DFT results

According to DFT-r2SCAN, SnPtNi14 (Amm2, no. 38) has a nearest neighbours (Ni–Ni) of 2.43 Å, a nearest neighbours (Ni–Pt) of 2.53 Å and a nearest neighbours (Ni–Sn) of 2.53 Å.
According to r²SCAN+rVV10, YbSr2I6 (P-31m, no. 162) has a field gradient Vzz (Sr) of 0.097 ×10²¹ V/m², a field gradient's asymmetry (Sr) of 0.00, a quadrupole coupling size (Sr) of 0.713 MHz, a highest NQR line (Sr) of 0.119 MHz, a field gradient Vzz (Yb) of 1.25 ×10²¹ V/m² and a field gradient's asymmetry (Yb) of 0.00.
According to r²SCAN+rVV10, C10H16MnO9S (P21, no. 4) has an energy above hull of 142 meV/atom, a cohesive energy of 4.64 eV/atom and a density of 1.83 g/cm³.
According to DFT-r2SCAN, MnCo5Zn6 (Immm) has a states at the Fermi level per eV per atom of its element (Mn 3d) of 0.35, a states at the Fermi level per eV per atom of its element (Co 3d) of 0.57 and a states at the Fermi level per eV per atom of its element (Zn 3d) of 0.012.
At the DFT-r2SCAN level, Ga3CuIr4La2 (P-4m2, no. 115) shows a states at the Fermi level of 0.41 per eV per atom.
According to DFT-r2SCAN, DyAsS (Pnma) has a states at the Fermi level per eV per atom of its element (Dy 5d) of 0.002, a states at the Fermi level per eV per atom of its element (As 4s) of 0.002, a states at the Fermi level per eV per atom of its element (As 4p) of 0.012 and a states at the Fermi level per eV per atom of its element (S 3p) of 0.001.
At the r²SCAN+rVV10 shifted to the HSE06 gap level, C2H11N9O8 (Cc, no. 9) shows an onset of direct absorption at 1 per μm of 4.71 eV, a calculated onset above band gap of 0.03 eV, an onset of direct absorption at 10 per μm of 5.02 eV, a direct absorption at 589 nm of 0.00 per μm and an efficiency of an ideal solar cell 0.5 μm thick by direct absorption of 0.0 %.
According to DFT-r2SCAN, Ga3PtNb12 (Pmmm, no. 47) has a unscreened plasma energy of free electrons of 2.93 eV, a least unscreened plasma energy over polarisations of 2.45 eV, a lowest plasmon of 19.79 eV, a plasmonic quality −ε1/ε2 at 633 nm of 0.19, a sunlight absorbed by an opaque piece of 34 % and a daylight through a 10 nm film of 15 %.
At the DFT-HSE06 level, Li2ThSnS4 (P2/m) shows a calculated least direct gap of 1.74 eV, a calculated band gap with spin-orbit coupling of 1.55 eV and a calculated least direct gap with spin-orbit coupling of 1.74 eV.
At the DFT-r2SCAN level, IrSrF5 (C2/c, no. 15) shows a mean electron mass of 1.50 electron masses.
At the r²SCAN+U level, UGd3O7 (P-1, no. 2) shows a volume of 14.7 Å³ per atom.
According to r²SCAN+rVV10, VCs2SeS2 (C2/m, no. 12) has a mean Bader basin volume (Cs) of 38.9 Å³, a mean Bader basin volume (V) of 10.7 Å³, a mean Bader basin volume (Se) of 43.7 Å³ and a mean Bader basin volume (S) of 35.2 Å³.
According to DFT-r2SCAN, IrAs3O9 (P-1, no. 2) has a mean Bader charge (Ir) of 1.61 e, a mean Bader charge (As) of 2.80 e and a mean Bader charge (O) of -1.11 e.
At the DFT-r2SCAN level, Al5AgPtSr (Imm2, no. 44) shows a wavelength (dip in reflectance) of 720 nm and a reflectance (dip in reflectance) of 54 %.
At the r²SCAN+rVV10 level, LiFr2As (Cmcm, no. 63) shows a volume of 38.3 Å³ per atom.
At the DFT-r2SCAN level, Ni2CoTi (P4/mmm, no. 123) shows an absorption of a small sphere in water (400 to 700 nm) of 7.2 μm²/μm³ and an absorption of a small sphere in water (700 to 1350 nm) of 1.7 μm²/μm³.